Simulation summary

YCo2NiB (P4/mmm, no. 123) / r²SCAN / unscreened Drude plasma frequency ħω_p: 1.79 eV / lowest plasmon energy: 14.52 eV / plasmonic FOM (−Re ε/Im ε) at 633 nm: 0.07 / solar absorptivity of the opaque material: 46 % / visible transmittance T_vis at a film thickness of 10 nm: 27 % / mean interband ε″ (800–2500 nm): 37
Sr2Mg6Sn3 (P-62m, no. 189) / r²SCAN / unscreened Drude plasma frequency ħω_p: 2.43 eV / minimum Drude plasma frequency over polarization directions: 1.86 eV / lowest plasmon energy: 11.43 eV / solar absorptivity of the opaque material: 49 % / visible transmittance T_vis at a film thickness of 10 nm: 19 % / hyperbolic bandwidth: 0.00 eV
BaIrBi3 (Pmn2_1, no. 31) / r²SCAN+rVV10 / unscreened Drude plasma frequency ħω_p: 2.86 eV / minimum Drude plasma frequency over polarization directions: 2.58 eV / lowest plasmon energy: 11.43 eV / solar absorptivity of the opaque material: 47 % / visible transmittance T_vis at a film thickness of 10 nm: 25 % / hyperbolic bandwidth: 0.00 eV
Ba4Cu3Ga (Pmm2, no. 25) / r²SCAN / unscreened Drude plasma frequency ħω_p: 2.58 eV / minimum Drude plasma frequency over polarization directions: 1.81 eV / lowest plasmon energy: 8.30 eV / plasmonic FOM (−Re ε/Im ε) at 633 nm: 0.30 / solar absorptivity of the opaque material: 46 % / visible transmittance T_vis at a film thickness of 10 nm: 38 %
Ca2AuSn (P4/mmm, no. 123) / r²SCAN / unscreened Drude plasma frequency ħω_p: 4.46 eV / minimum Drude plasma frequency over polarization directions: 3.43 eV / lowest plasmon energy: 11.13 eV / plasmonic FOM (−Re ε/Im ε) at 633 nm: 1.0 / solar absorptivity of the opaque material: 35 % / visible transmittance T_vis at a film thickness of 10 nm: 45 %
Ba10As4O3 (I4/mmm, no. 139) / r²SCAN+rVV10 / unscreened Drude plasma frequency ħω_p: 2.19 eV / minimum Drude plasma frequency over polarization directions: 1.16 eV / lowest plasmon energy: 1.25 eV / photon-energy span of the clear window above the plasmon: 0.00 eV / solar absorptivity of the opaque material: 68 % / visible transmittance T_vis at a film thickness of 10 nm: 61 %
Ca2N2Br (C2/c, no. 15) / r²SCAN / unscreened Drude plasma frequency ħω_p: 2.48 eV / minimum Drude plasma frequency over polarization directions: 0.42 eV / lowest plasmon energy: 2.01 eV / photon-energy span of the clear window above the plasmon: 0.99 eV / solar absorptivity of the opaque material: 71 % / visible transmittance T_vis at a film thickness of 10 nm: 96 %
CaMg4Cu2 (Cmmm, no. 65) / r²SCAN / unscreened Drude plasma frequency ħω_p: 6.76 eV / minimum Drude plasma frequency over polarization directions: 6.59 eV / lowest plasmon energy: 10.57 eV / plasmonic FOM (−Re ε/Im ε) at 633 nm: 2.0 / solar absorptivity of the opaque material: 16 % / visible transmittance T_vis at a film thickness of 10 nm: 38 %
Sr2Ag3Al (Cm, no. 8) / r²SCAN / unscreened Drude plasma frequency ħω_p: 3.04 eV / minimum Drude plasma frequency over polarization directions: 2.44 eV / lowest plasmon energy: 8.50 eV / plasmonic FOM (−Re ε/Im ε) at 633 nm: 0.55 / solar absorptivity of the opaque material: 35 % / visible transmittance T_vis at a film thickness of 10 nm: 32 %
Au13Zn3 (P4mm, no. 99) / r²SCAN / unscreened Drude plasma frequency ħω_p: 6.56 eV / minimum Drude plasma frequency over polarization directions: 5.65 eV / plasmonic FOM (−Re ε/Im ε) at 633 nm: 3.3 / solar absorptivity of the opaque material: 21 % / visible transmittance T_vis at a film thickness of 10 nm: 52 % / hyperbolic bandwidth: 0.00 eV
LaNiBi2 (P4/nmm) / r²SCAN+rVV10 / unscreened Drude plasma frequency ħω_p: 4.02 eV / minimum Drude plasma frequency over polarization directions: 2.23 eV / lowest plasmon energy: 13.70 eV / solar absorptivity of the opaque material: 43 % / visible transmittance T_vis at a film thickness of 10 nm: 35 % / hyperbolic bandwidth: 0.00 eV
BaMg3Rh2 (P6/mmm, no. 191) / r²SCAN / unscreened Drude plasma frequency ħω_p: 3.48 eV / minimum Drude plasma frequency over polarization directions: 2.54 eV / lowest plasmon energy: 7.28 eV / solar absorptivity of the opaque material: 45 % / visible transmittance T_vis at a film thickness of 10 nm: 33 % / hyperbolic bandwidth: 0.00 eV